First-principles data

Task: estimate the r²SCAN+rVV10 result for the reaction Si-O + H2O → Si-OH + H-O of one molecule with one Si-O bond in amorphous phase of ZrSiO4 (at one 1.67 Å bond picked for a low transition state, with the attacked Si bonded to 4 O, and the leaving O to 1 Si and 2 Zr at angles of 98° and 105° to the bond) (remark: a learned potential made the glass; other bonds change too).
Answer: zero-point correction to the energy of the molecule beside the bond before it reacts (relative to the free gas and the empty glass) 0.13 eV